zinc oxide (ZnO), +1.6% biaxial strain in the (11-20) plane by r2SCAN -> strain component in the direction normal to (11-20) -1.715 %
Y₄AgGa (P4/mmm) by PBEsol -> C33 77.70 GPa, C44 41.51 GPa, direction-averaged Drude plasma frequency 2.852 eV, unscreened plasma energy in the basal plane 3.259 eV, free-carrier plasma energy in the c direction 1.779 eV, direction-averaged ρλ 15.18 10⁻¹⁶ Ω m²
W8SiGe3 (P422) by AM05 -> D(E) averaged from about 0.4 eV below to about 0.4 eV above E_F 0.642 states/eV per atom
NbNi2 (Cmcm), -0.8% biaxial strain in the (001) plane by PBEsol (remark: without LO-TO splitting) -> maximum zone-center phonon frequency (no LO-TO splitting) 251 cm-1
In₂Al₄P₅As (P3m1) by DD-RSH-CAM -> calculated direct band gap 2.618 eV
Cu₂SiS₃ (Cmc2₁), +2.25% biaxial strain in the (010) plane by r2SCAN -> cell parameter a 11.15 Å, b-axis lattice constant 6.243 Å, unit-cell parameter c 6.178 Å, mass density 3.880 g/cm³, mean nearest-neighbor separation 2.186 Å, min. Cu–1NN distance 2.292 Å [lab value: Cu2SiS3 (high-temperature form, Cmc21): a = 3.684, c = 6.004 Å (298 K, on the paper's own axes); unstrained Cu2SiS3 (high-temperature form, Cmc21): density 3.81 g/cm³]
Bi₂S₂Te (C2/m), -0.75% uniaxial strain along [100] by rVV10 (remark: doubtful: it relaxed to a cell whose proportions differ from the given one's by over 8%) -> lowest zone-center optical phonon frequency (negative if imaginary) 42.69 cm-1
K₂YO₆Br (Fm-3m) by PBEsol -> polycrystalline longitudinal elastic wave velocity v_l 7.241 km s⁻¹, S-wave velocity of the polycrystalline material 4.291 km s⁻¹, elastic Debye temperature θ_D 603.2 K
Sc₃Ru₂Tl (P4/mmm) by HSE06 -> D(E) averaged from about 0.2 eV below to about 0.2 eV above E_F 0.367 states/eV per atom
Li2BaSbP (I4mm), on the lattice of Li2BaAsP by PBEsol -> D(E) averaged from about 0.2 eV below to about 0.2 eV above E_F 0.117 states/eV per atom
AgAl2O3I (Cm) by optB88-vdW -> volume per atom 16.2 Å³/atom
Cs3RbCu2As2 (Pm) by vdW-DF2 -> m_e* 0.23 m₀